We ran LDA on Ti2NbN3 (Pmmm) and found that its DOS within ~0.4 eV of E<sub>F</sub> is 0.441 states/eV per atom.
When arsenic replacing silicon (site 2 of 3) in orthorhombic Ir<sub>4</sub>GeSi<sub>3</sub> (Pmc2<sub>1</sub>) (with 8.33% arsenic) is calculated with GGA-PBEsol, the DOS within ~0.4 eV of E<sub>F</sub> is 0.391 states/eV per atom.
When aluminum replacing silicon in monoclinic Ni<sub>2</sub>Pd<sub>2</sub>SiGe<sub>3</sub> (Pm) (substitution level 1/4) is calculated with r²SCAN, the DOS within ~0.4 eV of E<sub>F</sub> is 0.309 states/eV per atom.
We ran r²SCAN on rhombohedral MoWTaN<sub>3</sub> (R3) and found that its DOS within ~0.4 eV of E<sub>F</sub> is 0.472 states/eV per atom.